DFT results

Compound, Space group, Method, Result
tetragonal TiNi3Zn2, P4/mmm, r2SCAN, μ_0M_s 0.089 T; spin polarization at EF 22 %
hexagonal U3Cu2Sb3, P6_3/mmc, r2SCAN, μ_0M_s 0.51 T; spin polarization at EF 65 %
tetragonal Cu2RuGa, P4/mmm, r2SCAN, μ_0M_s 0.19 T; spin polarization at EF -30 %
monoclinic Yb(H2PO2)3, C2/m, r2SCAN+rVV10, μ_0M_s 0.060 T